KAg3Cl4 (Pm-3m, #221) by r²SCAN (remark: doubtful: it includes the strain energy of another functional's geometry) => energy relative to the composition-weighted average of AgCl and KCl in their Fm-3m forms 60.28 meV atom⁻¹
potassium dichloroargentate (P4/mmm, #123) by GGA-PBEsol (remark: doubtful: the cell and its end members may not have kept one structure) => energy relative to the composition-weighted average of AgCl and KCl in their Fm-3m forms 89.80 meV atom⁻¹